TPSS gives CdPdSn4Y2 (P4/mmm, #123) a density of states N(E) averaged over approximately EF ± 0.2 eV of 0.445 states/eV per atom.

MACE-MPA-0 (machine-learned potential) gives germanium(IV) nitride (I-43d, #220) (ε = +2.4% along [110], all other strain components zero) an E_strain of 6.828 meV per atom and a tension-positive uniaxial stress of 7.680 GPa.

r2SCAN predicts that Al5Cu3Pt2 (P4/mmm, #123) ((001) in-plane biaxial strain of +1.5%, no out-of-plane cell relaxation) (remark: doubtful) has a density of states N(E) averaged over approximately EF ± 0.2 eV of 0.271 states/eV per atom.

r2SCAN predicts that rock salt lithium chloride has a CBM effective mass of 0.48 mₑ.

WC gives ordered SrZr0.5Ti0.5O3 (Fm-3m, #225) a calculated bandgap energy of 2.44 eV.

PBEsol gives CrKLaO3 (C2, #5) (ε_biax = +0.8% in the (001) plane) a maximum first-shell Cr–neighbour separation r_max of 1.994 Å and a perpendicular strain ε⊥ along the (001) normal of -0.332 %.

rev-vdW-DF2 gives ordered MnPS1.5Se1.5 (R3, #146) (ε_biax = +2% in the (0001) plane) a perpendicular strain ε⊥ along the (0001) normal of -1.096 %.

PBE+D4 gives As2Ga3Sb (P3m1, #156) a mean atomic volume of 24.9 Å³/atom.